Crystal & Symmetry & Theory & Result \\
\hline
Mg$_4$PtAu$_2$ & No. 166 & r2SCAN meta-GGA & computed bandgap energy 0.00 eV \\
CaCN$_2$ (calcium cyanamide) & No. 62 & r2SCAN meta-GGA & conduction-band effective mass 0.91 m0 \\